DFT results

formula	symmetry	system	functional	remark	result
cubic C	Fd-3m	substitutional W impurity, total spin moment of 1 μB in the -1 charge state and 0 μB in the -2 charge state, with a metastable structure in the -1 charge state	DD-r2SCAN	-	charge-state transition level (-/2-) referenced to the VBM 3.40 eV; charge-state transition level (-/2-) under the CBM 2.18 eV
cubic magnesium zinc selenide (MgZn7Se8)	F-43m	N at the Se position, ordered alloy, 16e site, 3 Zn + 1 Mg neighbours at a mean 2.47 Å	DD-RSH-CAM	a charge may not be stable; a lower state may be missing; this method missed its lab check	charge-state transition level (2+/+) referenced to the VBM 0.10 eV; charge-state transition level (2+/+) under the CBM 3.10 eV